Calculated properties

Formula & Symmetry & Case & Functional & Remark & Substitution energy [eV] \\
\hline
monoclinic Pb$_6$Sn$_2$Se$_7$Te & Pm, monoclinic & Sb$_\text{Se}$ (site 4 of 7), 1 in every 14 substituted & vdW-DF3-opt2 & doubtful: it includes the strain energy of another functional's geometry & 1.57 \\
tetragonal Y$_2$Rh$_5$As$_2$ & P4/mmm, tetragonal & Ni$_\text{Rh}$ (14-fold site), 1 in every 20 substituted & DFT (r2SCAN) & - & 0.50 \\
Cd2GeAs4 & Pnma & Mn substituting for Ge, 1 in 4 & r2SCAN+rVV10 & doubtful & 0.60 \\
tetragonal Co$_4$InSe$_8$ & I$\bar{4}$m2, tetragonal & S$_\text{Se}$ (3-fold site), 1 in every 16 substituted & DFT (LDA) & doubtful: it includes the strain energy of another functional's geometry & -0.35 \\
hexagonal Ta$_3$ZnC$_2$ & P6$_3$/mmc, hexagonal & Zr$_\text{Ta}$ (6-fold site), 1 in every 24 substituted & r2SCAN+SOC & - & -0.61 \\
Mg2ZrFeRh4 & P4/mmm & Li substituting for Mg (site 1 of 2), 1 in 8 & PET-OMat-S (machine-learned potential) & - & 0.57 \\
trigonal Ti$_5$Ge$_3$ & P$\bar{3}$1m, trigonal & Bi$_\text{Ge}$, 1 in every 18 substituted & hybrid DFT (HSE06) & - & 1.95 \\
beta-silicon nitride & P6$_3$/m, hexagonal & Cd$_\text{Si}$, 1 in every 18 substituted & SevenNet-l3i5 (machine-learned potential) & - & 7.81 \\
tetragonal Pd$_5$AuCu$_2$ & I4/mmm, tetragonal & Ni$_\text{Cu}$, 1 in every 8 substituted & DFT (PBEsol) & - & 0.40 \\
orthorhombic Ca$_2$Ir$_5$B$_4$ & Fmmm, orthorhombic & Au$_\text{Ir}$ (site 3 of 3), 1 in every 15 substituted & PET-OMat-S (machine-learned potential) & - & 2.05 \\
YIr3B2 & P6/mmm & C substituting for B, 1 in 12 & DFT (PBEsol) & - & 2.20 \\
monoclinic Ti$_4$Nb$_4$Si$_5$Ge$_3$ & Pm, monoclinic & Pb$_\text{Si}$ (site 3 of 5), 1 in every 10 substituted & DFT (r2SCAN) & - & 2.18 \\
Y4Ge7 & P21 & Sn substituting for Ge (site 2 of 7), 1 in 28 & DFT (r2SCAN) & doubtful: the cells may differ in a second way, such as a distortion that only some of them made, so their differences needn't come from the stated change & 0.37 \\
monoclinic TiWAl$_6$ & C2/m, monoclinic & Hf$_\text{Ti}$, 1 in every 6 substituted & DFT (r2SCAN) & - & 0.30 \\
monoclinic tantalum tetratelluride & C2/c, monoclinic & Sc$_\text{Ta}$, 1 in every 6 substituted & DFT (PBEsol) & doubtful & -1.87 \\
hexagonal potassium vanadium antimonide & P6/mmm, hexagonal & Bi$_\text{Sb}$ (6-fold site), 1 in every 15 substituted & OFR2 & - & 0.68 \\
Hf8C4N & R-3m & Zr substituting for Hf (3-fold site), 1 in 16 & DFT (r2SCAN) & - & 0.04 \\
In & I4/mmm & Au substituting for In, 1 in 32 & DFT (PBEsol) & - & -0.04 \\
PtTe & R-3m & I substituting for Te, 1 in 26 & PET-OMat-S (machine-learned potential) & doubtful: it includes the strain energy of another functional's geometry & 0.39 \\
hexagonal Pd$_3$Au$_2$In$_3$ & P6$_3$/mcm, hexagonal & Pt$_\text{Au}$, 1 in every 8 substituted & PET-OMAD-S (machine-learned potential) & - & -0.05 \\
orthorhombic SrMgH$_4$ & Cmc2$_1$, orthorhombic & La$_\text{Sr}$, 1 in every 8 substituted & DFT (r2SCAN) & - & 0.64 \\
cubic Cu$_2$In & Fd$\bar{3}$m, cubic & Cd$_\text{In}$, 1 in every 8 substituted & DFT (r2SCAN) & doubtful & 0.24 \\
tetragonal VPd$_9$Al$_2$ & P4/mmm, tetragonal & In$_\text{Pd}$ (site 1 of 4), 1 in every 36 substituted & DFT (r2SCAN) & - & -1.02 \\
orthorhombic strontium orthostannate & Cmce, orthorhombic & Na$_\text{Sr}$, 1 in every 8 substituted & hybrid DFT (HSE06) & doubtful: it includes the strain energy of another functional's geometry & 5.07 \\
wurtzite gallium nitride & - & Mo$_\text{Ga}$, 1 in every 18 substituted & SCAN+rVV10 & doubtful: it includes the strain energy of another functional's geometry & 3.73 \\
triclinic Sb$_2$SeTe$_2$ & P$\bar{1}$, triclinic & I$_\text{Se}$ (6-fold site), 1 in every 6 substituted & SG4 & doubtful: it includes the strain energy of another functional's geometry & 0.65 \\
orthorhombic CuMnZrS$_4$ & Imma, orthorhombic & Te$_\text{S}$ (next to 1 Cu, 1 Mn and 2 Zr), 1 in every 16 substituted & DFT (r2SCAN) & - & 1.40 \\
tetragonal LaRh$_2$Si$_2$N & I4/mmm, tetragonal & P$_\text{N}$, 1 in every 5 substituted & SevenNet-l3i5 (machine-learned potential) & - & 1.25 \\
orthorhombic IrCuIn$_4$ & Fmmm, orthorhombic & Ag$_\text{Cu}$, 1 in every 4 substituted & DFT (PBEsol) & - & -0.06 \\
tetragonal Pd$_{12}$In$_3$Sn & P4/mmm, tetragonal & Ge$_\text{In}$ (site 1 of 2), 1 in every 6 substituted & N12 & doubtful: it includes the strain energy of another functional's geometry & 0.11 \\
LiScHf2O6 & R3 & Cd substituting for Li, 1 in 4 & rVV10 & doubtful: it includes the strain energy of another functional's geometry & 4.51 \\
monoclinic HgZn$_6$S$_5$Se$_2$ & Cm, monoclinic & As$_\text{S}$ (site 1 of 5), 1 in every 15 substituted & DFT (LDA) & doubtful: it includes the strain energy of another functional's geometry & 2.48 \\